DFT results

[PBEsol ΔSCF on r2SCAN+rVV10 geometries] hydroxylated m-HfO₂(1̄11) with terminal and bridging OH coverages of 2.3 and 2.3 nm⁻², N atom (bonded to 2 N, and to Hf of the surface) of intact adsorbed benzotriazole, θ = 0.76 nm⁻² (remark: not checked against measurements): core-level N 1s binding-energy shift (relative to N bonded to 2 N in gaseous benzotriazole) = -0.13 eV
[ωB97M-V/C-PCM//B3LYP-D4] aqueous cleavage of the B-N bond of B(OH)2-NHB(NH2)2 (a cluster model of boron nitride) by HF, 3 additional explicit H₂O, etchant at 1 mol L⁻¹, associative reaction path (remark: this method missed its lab check; the change with temperature is unreliable): log10(k_Eyring/s⁻¹) per bond at 80 °C with 1 mol/L etchant = 1.0
[HSE06 on r2SCAN geometries] amorphous indium zinc oxide with an atomic In:Zn ratio of 1:1, In atom (bonded to 6 O; 2.55 Å from the defect) at an O vacancy holding one H (charge -1; as H on metal; the missing O was bonded to 4 In; nearest metals In at 1.9 Å, In at 2.1 Å, In at 2.3 Å, In at 2.6 Å and Zn at 3.1 Å) (remark: such values missed their lab check, which had only other elements; a learned potential made the glass; it may ionize in a larger cell; metals trap two of the electrons, and in HSE06 such forms are almost never as stable as charge +1; the sign means little, as η is near 1): ¹¹⁵In quadrupolar coupling constant C_Q = -290 MHz
[DFT-r2SCAN] wurtzite-type Zn₀.₆₇Mg₀.₃₃O substituted with sodium on 4.17% of the cation sites and compensating oxygen vacancies on 2.08% of the oxygen sites, no applied stress, one SQS realization with cell contents Zn₃₀Mg₁₆Na₂O₄₇, uniformly poled (one domain) (remark: the same calculation in r2SCAN+rVV10 missed its lab check): piezoelectric coefficient d33 = 17.0 pm/V, piezoelectric coefficient d31 = -7.4 pm/V, piezoelectric coefficient d15 = -10.7 pm/V, thin-film piezoelectric coefficient d33,f along c, substrate-clamped = 8.65 pm/V